DFT results

An As-site vacancy adjacent to Zn on the Ga site in cubic GaAs (charge +1, spin 1/2, about Cs symmetry, nucleus: Ga with 3 As at 2.45 to 2.46 Å, with the most spin) was studied in DD-PBE0 on HSE06 geometries (remark: this charge is never the stable one; the isotropic part lacks core polarization), where its isotropic ⁶⁹Ga hyperfine coupling a equals 701 MHz and its axial ⁶⁹Ga hyperfine coupling b (A∥ = a + 2b) equals 64.7 MHz.
A Ga-site vacancy adjacent to Sn on the Ga site in wurtzite GaN (charge +1, spin 3/2, about Cs symmetry, nucleus: Ga with 4 N at 1.93 to 1.94 Å, 1.94 Å from the atom with the most spin, mean of 2 alike) was studied in DD-PBE0 on HSE06 geometries (remark: the ground state is unsure; the isotropic part lacks core polarization), where its isotropic ⁶⁹Ga hyperfine coupling a equals -31.9 MHz and its axial ⁶⁹Ga hyperfine coupling b (A∥ = a + 2b) equals 1.25 MHz.
Ag on the Ga site in monoclinic Ga2O3 (charge -1, spin 1/2, on the Ga site with 6 O at a mean 2.00 Å, about C1 symmetry, nucleus: Ga with 6 O at 1.90 to 2.09 Å, 3.08 Å from the atom with the most spin) was studied in DD-PBE0 on HSE06 geometries (remark: the isotropic part lacks core polarization), where its isotropic ⁶⁹Ga hyperfine coupling a equals -14.1 MHz and its axial ⁶⁹Ga hyperfine coupling b (A∥ = a + 2b) equals 0.34 MHz.
Hg on Ga's site in zinc-blende GaP in F-43m (charge 0, spin 1/2, about Cs symmetry, nucleus: Ga with 4 P at 2.33 to 2.37 Å, 2.33 Å from the atom with the most spin) was studied in PBEsol on HSE06 geometries (remark: probably depends on the cell's size; sensitive to the k-mesh; the isotropic part lacks core polarization), where its isotropic ⁶⁹Ga hyperfine coupling a equals -15.5 MHz and its axial ⁶⁹Ga hyperfine coupling b (A∥ = a + 2b) equals -0.78 MHz.